Calculated properties

| Compound | Symmetry | Case | Theory | Remark | Result | measured |
|---|---|---|---|---|---|---|
| Ag3 In1 La2 Zn4 | P4̄m2, no. 115 | - | r2SCAN+SOC | - | density of states within about 0.4 eV of the Fermi energy 0.648 states/eV per atom | - |
| Ga5AlN4P2 | P3 | neutral N vacancy (next to 1 Al and 3 Ga), 36-atom cell, from the pure elements | PBEsol | doubtful | formation energy 2.96 eV | - |
| Al1 Ga7 P8 | R3m, no. 160 | neutral vacant phosphorus site (site 1 of 8), 48-atom simulation cell | PBEsol | doubtful: the moment doesn't fit the electron count, so bands are partly filled on this k-mesh | net magnetic moment of the simulation cell (spin only) 0.872 μB; maximum local spin moment 0.079 μB | - |
| Ag6 Ca3 Si1 Sn5 | Fmm2, no. 42 | - | PBEsol | - | formation enthalpy -0.32 eV atom⁻¹ | - |
| Ba1 Ga1 Ir2 Sn1 | P4/nmm, no. 129 | (100) slab, 8.9-Å-thick slab | r2SCAN+SOC | - | density of states within about 0.2 eV of the Fermi energy 0.514 states/eV per atom | - |
| Ni4 Si4 Ti3 | Immm, no. 71 | - | PET-OMat-S (machine-learned potential) | - | formation enthalpy -0.76 eV atom⁻¹ | - |
| I6 Pb1 Th1 | P3̄1c, no. 163 | iodine-site selenium, 1/24 substitution | r²SCAN | - | net magnetic moment of the simulation cell (spin only) 1 μB; maximum local spin moment 0.516 μB | - |
| O5 Sc6 | C2/m, no. 12 | oxygen-site fluorine (site 3 of 3), 1/15 substitution | r²SCAN | - | substitution energy E_sub 2.15 eV | - |
| Fe4 Hf3 Zr1 | P4/mmm, no. 123 | (110) slab, 4.4-Å-thick slab | HSE06 | - | calculated energy band gap 0.00 eV | - |
| YAgPd6O8 | Pm-3 | neutral Pd interstitial, 32-atom cell, from the pure elements | HSE06 | doubtful: it includes the strain energy of another functional's geometry | formation energy 3.35 eV | - |
| trisilver phosphate (Ag₃PO₄) | R3c, no. 161 | - | HSE06 | doubtful | formation enthalpy -1.21 eV atom⁻¹ | Ag3PO4 (P-43n): formation enthalpy = -1005 kJ/mol (298 K) |
| Nb2 S5 Se3 W2 | Pm, no. 6 | selenium-site phosphorus (site 1 of 3), 1/6 substitution | HSE06+D3(BJ) | - | substitution energy E_sub 1.77 eV | - |
| Cd2 Pr1 | - | slab cut parallel to the (101̄0) plane, thickness of about 9 Å, with substitution of the outermost Cd by Pb | HSE06 | - | work function 4.03 eV | - |
| In2 Ti3 | R3̄m, no. 166 | (0001) slab, 9.8-Å-thick slab | PBEsol | - | total magnetic moment per atom 0.02 Bohr magnetons per atom | - |
| Co2 La1 Ru1 | R3m, no. 160 | - | r2SCAN+rVV10 | - | total magnetic moment per atom 0.84 Bohr magnetons per atom | - |
| Al2 P1 Sb1 | R3m, no. 160 | (112̄0) slab, 10.3-Å-thick slab | BEEF-vdW | - | electron affinity χ 4.55 eV | - |
| Ta2NbGe2 | P4/mbm | - | LDA | doubtful: it includes the strain energy of another functional's geometry | formation enthalpy -0.37 eV atom⁻¹ | - |
| RuI3 | P-31m | neutral I vacancy, 24-atom cell | PBEsol | - | density of states within about 0.4 eV of the Fermi energy 1.031 states/eV per atom; net magnetic moment of the simulation cell (spin only) 0.000 μB; maximum local spin moment 0.000 μB | - |
| lead(II) titanate (PbTiO₃) | P2₁/m, no. 11 | lead-site bismuth, 1/6 substitution | HSE06 | - | calculated largest energy gap near the Fermi level 2.319 eV; calculated HOMO-LUMO gap 1.302 eV; net magnetic moment of the simulation cell (spin only) 1 μB; maximum local spin moment 0.177 μB | - |
| Al1 In4 P2 Sb3 | Imm2, no. 44 | - | r²SCAN | - | hole effective mass (harmonic mean over directions) 0.087 mₑ | - |
| V2FeGa | Ama2 | (110) surface, 3.7 Å film | PBEsol | - | work function 4.39 eV | - |
| As1 Bi1 K4 Na2 | P6̄m2, no. 187 | bismuth-site tin, 1/4 substitution | PBEsol | doubtful: the moment doesn't fit the electron count, so bands are partly filled on this k-mesh | net magnetic moment of the simulation cell (spin only) 1.25 μB; maximum local spin moment 0.204 μB | - |
| Ge1 Mo2 Si1 Zr2 | P2₁/m, no. 11 | - | OFR2 | - | calculated energy band gap 0.00 eV | - |
| In2 Mg6 Zn1 | P6̄2m, no. 189 | - | PET-OMat-S (machine-learned potential) | - | formation enthalpy -0.10 eV atom⁻¹ | - |